DFT results

An O atom (of a hydroxyl; neighbours Ga at 1.95 Å (which has 4 O), Ga at 1.95 Å (5 O); H at 0.976 Å; 0.98 Å from the defect) at interstitial H (charge -1; as a hydroxyl; nearest metals Ga at 2.4 Å, Ga at 2.5 Å, Zn at 2.8 Å, Ga at 2.9 Å and Ga at 3.1 Å) in InGaZnO₄ (amorphous) was studied in HSE06 on r2SCAN geometries (remark: such values missed their lab check; a learned potential made the glass; metals trap two of the electrons, and in HSE06 such forms are almost never as stable as charge +1), where its C_Q(¹⁷O) equals 6.73 MHz and its electric field gradient asymmetry parameter equals 0.67.
An O atom (bonded to 1 In, 1 Ga and 1 Zn; 3.15 Å from the defect) at an O vacancy holding one H (charge +1; as H on metal; the missing O was bonded to 2 In and 2 Zn; nearest metals Zn at 2.0 Å, In at 2.1 Å, In at 2.4 Å, Zn at 2.6 Å and Zn at 3.1 Å) in amorphous mixed oxide of indium, gallium and zinc in the atomic proportions 3:1:1 was studied in LAK on r2SCAN geometries (remark: such values missed their lab check; a learned potential made the glass), where its C_Q(¹⁷O) equals 4.14 MHz.
Within HSE06 on r2SCAN geometries, an O atom (bonded to 2 In and 1 Ga at 1.77 to 2.09 Å) in amorphous In-Ga-Zn oxide (In:Ga:Zn = 2:3:1) (defect-free, quenched sample 2) (remark: such values missed their lab check; a learned potential made the glass) is found to have a C_Q(¹⁷O) of 4.42 MHz.
An O atom (bonded to 2 In and 1 Ga; 3.11 Å from the defect) at interstitial H (charge -1; as a hydroxyl; nearest metals In at 2.3 Å, In at 2.4 Å, In at 2.4 Å, In at 2.8 Å and In at 2.9 Å) in amorphous mixed oxide of indium, gallium and zinc in the atomic proportions 3:1:2 was studied in HSE06 on r2SCAN geometries (remark: such values missed their lab check; a learned potential made the glass; it may ionize in a larger cell; metals trap two of the electrons, and in HSE06 such forms are almost never as stable as charge +1), where its C_Q(¹⁷O) equals 5.69 MHz.
Within r²SCAN, an O atom (bonded to 2 In, 1 Ga and 1 Zn at 1.88 to 2.22 Å) in amorphous mixed oxide of indium, gallium and zinc in the atomic proportions 10:1:1 (defect-free, quenched sample 4) (remark: such values missed their lab check; a learned potential made the glass) is found to have a C_Q(¹⁷O) of -2.66 MHz and an electric field gradient asymmetry parameter of 0.71.
An O atom (bonded to 4 In; 3.28 Å from the defect) at interstitial H (charge +1; as a hydroxyl; nearest metals Zn at 2.5 Å, Ga at 2.5 Å, In at 2.6 Å, Ga at 2.7 Å and In at 2.8 Å) in amorphous In-Ga-Zn oxide (In:Ga:Zn = 2:1:1) was studied in r²SCAN (remark: such values missed their lab check; a learned potential made the glass), where its C_Q(¹⁷O) equals -3.05 MHz and its electric field gradient asymmetry parameter equals 0.27.
Within LAK on r2SCAN geometries, an O atom (bonded to 1 Ga and 2 Zn at 1.83 to 1.95 Å) in amorphous In-Ga-Zn oxide (In:Ga:Zn = 1:1:2) (defect-free, quenched sample 1) (remark: such values missed their lab check; a learned potential made the glass; the sign means little, as η is near 1) is found to have a C_Q(¹⁷O) of -2.30 MHz.
Within LAK on r2SCAN geometries, an O atom (bonded to 4 In; 3.05 Å from the defect) at an O vacancy (charge +2; the missing O was bonded to 3 In; nearest metals In at 2.5 Å, In at 2.7 Å, In at 2.8 Å, In at 2.9 Å and In at 3.6 Å) in In₂O₃ (amorphous) (remark: such values missed their lab check; a learned potential made the glass) is found to have a C_Q(¹⁷O) of -1.21 MHz.
An O atom (bonded to 2 Ga and 1 Zn at 1.82 to 1.98 Å) in amorphous mixed oxide of indium, gallium and zinc in the atomic proportions 2:1:2 (defect-free, quenched sample 2) was studied in HSE06 on r2SCAN geometries (remark: such values missed their lab check; a learned potential made the glass), where its C_Q(¹⁷O) equals 4.84 MHz.
An O atom (bonded to 3 In; to 4 In without the defect; 3.77 Å from the defect) at interstitial H (charge -1; as a hydroxyl; nearest metals In at 2.6 Å, In at 2.6 Å, In at 2.6 Å, In at 2.8 Å and In at 3.1 Å) in In-Ga-O in the amorphous phase (In:Ga at. ratio 3:1) was studied in LAK on r2SCAN geometries (remark: such values missed their lab check; a learned potential made the glass; it may ionize in a larger cell; metals trap two of the electrons, and in HSE06 such forms are almost never as stable as charge +1; includes a lasting rearrangement of the glass), where its C_Q(¹⁷O) equals 4.77 MHz.
An O atom (bonded to 2 In and 1 Ga at 1.93 to 2.22 Å) in amorphous mixed oxide of indium, gallium and zinc in the atomic proportions 5:1:3 (defect-free, quenched sample 3) was studied in LAK on r2SCAN geometries (remark: such values missed their lab check; a learned potential made the glass), where its C_Q(¹⁷O) equals -3.25 MHz.
Within HSE06 on r2SCAN geometries, an O atom (bonded to 2 In and 2 Zn at 2.01 to 2.22 Å) in amorphous mixed oxide of indium, gallium and zinc in the atomic proportions 4:1:1 (defect-free, quenched sample 2) (remark: such values missed their lab check; a learned potential made the glass) is found to have a C_Q(¹⁷O) of -2.10 MHz.
An O atom (bonded to 3 Ga; 3.12 Å from the defect) at an O vacancy holding one H (charge +1; as H on metal; the missing O was bonded to 3 Ga; nearest metals Ga at 1.8 Å, Ga at 2.0 Å, Ga at 2.9 Å, Ga at 3.0 Å and Ga at 3.4 Å) in amorphous Ga2O3 was studied in LAK on r2SCAN geometries (remark: such values missed their lab check; a learned potential made the glass), where its C_Q(¹⁷O) equals 5.92 MHz.
An O atom (bonded to 3 Ga; 3.87 Å from the defect) at interstitial H (charge -1; as H on metal; nearest metals Ga at 1.5 Å, Ga at 2.1 Å, In at 2.8 Å, Ga at 2.8 Å and In at 2.9 Å) in In-Ga-O in the amorphous phase (In:Ga at. ratio 1:2) was studied in LAK on r2SCAN geometries (remark: such values missed their lab check; a learned potential made the glass; usually not the lowest form at this charge), where its C_Q(¹⁷O) equals 5.33 MHz.
An O atom (bonded to 4 Zn; 3.16 Å from the defect) at an O vacancy holding two H (charge 0; as two H on metals; the missing O was bonded to 4 Zn; nearest metals Zn at 1.7 Å, Zn at 1.8 Å, Zn at 2.8 Å, Zn at 2.9 Å and Zn at 3.7 Å) in amorphous Ga-Zn oxide (Ga:Zn = 1:5) was studied in HSE06 on r2SCAN geometries (remark: such values missed their lab check; a learned potential made the glass), where its C_Q(¹⁷O) equals -2.85 MHz.
An O atom (bonded to 3 Ga; 3.18 Å from the defect) at an O vacancy (charge 0; the missing O was bonded to 3 Ga; nearest metals Ga at 1.5 Å, Ga at 1.6 Å, Ga at 2.2 Å, Ga at 3.5 Å and Ga at 3.9 Å) in In-Ga-O in the amorphous phase (In:Ga at. ratio 1:5) was studied in LAK on r2SCAN geometries (remark: such values missed their lab check; a learned potential made the glass), where its C_Q(¹⁷O) equals -4.20 MHz.
An O atom (bonded to 2 In and 1 Ga; 2.92 Å from the defect) at an O vacancy holding one H (charge +1; as H on metal; the missing O was bonded to 3 In and 1 Ga; nearest metals In at 1.9 Å, In at 2.5 Å, In at 2.6 Å, Ga at 2.7 Å and Zn at 3.0 Å) in amorphous In-Ga-Zn oxide (In:Ga:Zn = 1:2:1) was studied in r²SCAN (remark: such values missed their lab check; a learned potential made the glass; includes a lasting rearrangement of the glass), where its C_Q(¹⁷O) equals 4.28 MHz and its electric field gradient asymmetry parameter equals 0.62.
An O atom (bonded to 3 In and 1 Ga; 2.54 Å from the defect) at an O vacancy holding one H (charge +1; as H on metal; the missing O was bonded to 3 In; nearest metals In at 2.1 Å, In at 2.2 Å, In at 2.4 Å, In at 3.1 Å and In at 3.2 Å) in amorphous mixed oxide of indium, gallium and zinc in the atomic proportions 4:2:3 was studied in r²SCAN (remark: such values missed their lab check; a learned potential made the glass), where its C_Q(¹⁷O) equals -2.12 MHz and its electric field gradient asymmetry parameter equals 0.45.
Within HSE06 on r2SCAN geometries, an O atom (bonded to 2 In and 1 Ga; 3.86 Å from the defect) at interstitial H (charge -1; as a hydroxyl; nearest metals In at 2.6 Å, In at 2.6 Å, In at 2.8 Å, Zn at 3.1 Å and In at 3.2 Å) in amorphous mixed oxide of indium, gallium and zinc in the atomic proportions 2:2:1 (remark: such values missed their lab check; a learned potential made the glass; metals trap two of the electrons, and in HSE06 such forms are almost never as stable as charge +1; includes a lasting rearrangement of the glass; the sign means little, as η is near 1) is found to have a C_Q(¹⁷O) of 3.75 MHz.
Within r²SCAN, an O atom (bonded to 1 In and 2 Ga; 2.89 Å from the defect) at an O vacancy holding one H (charge -1; as H on metal; the missing O was bonded to 3 Ga; nearest metals Ga at 1.4 Å, In at 2.1 Å, Zn at 2.4 Å, Ga at 3.3 Å and Ga at 3.4 Å) in amorphous mixed oxide of indium, gallium and zinc in the atomic proportions 1:3:2 (remark: such values missed their lab check; a learned potential made the glass; metals trap two of the electrons, and in HSE06 such forms are almost never as stable as charge +1) is found to have a C_Q(¹⁷O) of -5.51 MHz and an electric field gradient asymmetry parameter of 0.81.
Within LAK on r2SCAN geometries, an O atom (bonded to 4 In at 2.09 to 2.27 Å) in In-Ga-O in the amorphous phase (In:Ga at. ratio 1:1) (defect-free, quenched sample 4) (remark: such values missed their lab check; a learned potential made the glass) is found to have a C_Q(¹⁷O) of -2.06 MHz.
An O atom (bonded to 3 In and 1 Zn; 3.40 Å from the defect) at interstitial H (charge -1; as a hydroxyl; nearest metals Zn at 2.4 Å, Zn at 2.5 Å, Zn at 2.5 Å, Ga at 2.7 Å and In at 2.8 Å) in amorphous In-Ga-Zn oxide (In:Ga:Zn = 5:1:6) was studied in r²SCAN (remark: such values missed their lab check; a learned potential made the glass; it may ionize in a larger cell; metals trap two of the electrons, and in HSE06 such forms are almost never as stable as charge +1; includes a lasting rearrangement of the glass), where its C_Q(¹⁷O) equals 2.82 MHz and its electric field gradient asymmetry parameter equals 0.48.
An O atom (neighbours In at 2.09 Å (which has 5 O), In at 2.19 Å (6 O), In at 2.28 Å (6 O), In at 2.34 Å (5 O); 2.37 Å from the defect) at an O vacancy (charge +2; the missing O was bonded to 3 In and 1 Zn; nearest metals Zn at 2.1 Å, In at 2.2 Å, In at 2.5 Å, In at 2.7 Å and Zn at 3.4 Å) in amorphous In-Zn oxide (In:Zn = 1:1) was studied in HSE06 on r2SCAN geometries (remark: such values missed their lab check; a learned potential made the glass), where its C_Q(¹⁷O) equals -3.49 MHz and its electric field gradient asymmetry parameter equals 0.52.
Within LAK on r2SCAN geometries, an O atom (bonded to 3 Ga at 1.83 to 2.05 Å) in amorphous mixed oxide of indium, gallium and zinc in the atomic proportions 1:3:6 (defect-free, quenched sample 3) (remark: such values missed their lab check; a learned potential made the glass) is found to have a C_Q(¹⁷O) of 4.98 MHz.